Calculated properties

Q: What does r2SCAN+D4 give for ZnCd₃S₃Se (P3m1, #156) (pressurized to 1 GPa)?
A: The mean atomic volume is 24.0 Å^3/atom.

Task: estimate the r²SCAN result for Cs2AgRhCl6 (P-3m1) (+1% biaxial strain in the (10-10) plane).
Answer: mean atomic volume 30.0 Å^3/atom